First-principles data

DFT (r2SCAN) gives Mo2Ir3Rh3 (space group P-6m2) a density of states within about 0.4 eV of the Fermi level of 0.710 states/eV per atom. vdW-DF-cx predicts that P at the S position (next to 2 Hf and 1 V) in Hf2 S8 V1 Zr1 (space group P2/m, no. 10) (1 in 16) has a density of states within about 0.4 eV of the Fermi level of 0.211 states/eV per atom, a spin polarisation near the Fermi level of 61.11 %, a net spin moment of the cell of 1.004 μB and a largest spin moment on one atom of 1.101 μB. r2SCAN+rVV10+SOC gives Sc6FeZn5 (space group C2/m) a density of states within about 0.4 eV of the Fermi level of 0.610 states/eV per atom. r2SCAN+SOC predicts that Ag1 Cu2 In2 Ni1 (space group P3m1, no. 156) has a density of states within about 0.4 eV of the Fermi level of 0.339 states/eV per atom. DFT (PBEsol) predicts that O5 Ru1 W1 (space group Pmma, no. 51) has a density of states within about 0.4 eV of the Fermi level of 0.200 states/eV per atom. DFT (r2SCAN) gives Zn substituting for In in Ag5In2Sn (space group Pmmm) (12.5% Zn) a density of states within about 0.4 eV of the Fermi level of 0.294 states/eV per atom. vdW-DF-cx predicts that Bi4 S2 Se1 (space group R-3m, no. 166) has a density of states within about 0.4 eV of the Fermi level of 0.205 states/eV per atom. DFT (r2SCAN) predicts that Zn at the Pd position in δ-Pd2Al3 (1 in 18) has a density of states within about 0.4 eV of the Fermi level of 0.215 states/eV per atom.